Simulation summary

| Compound | Symmetry | Theory | Result |
|---|---|---|---|
| NiRhP | P4/nmm | r²SCAN | V/N 11.8 Å³ per atom |
| cubic Pd2ScLi | Fm-3m, #225 | r²SCAN | theoretical band gap 0.00 eV |